First-principles data

WMoZnCdO8 (P2, #3) by PBE (remark: doubtful: it includes the strain energy of another functional's geometry) -> energy of mixing from CdZnW2O8 and CdZnMo2O8 in the P2 structure 3.257 meV/atom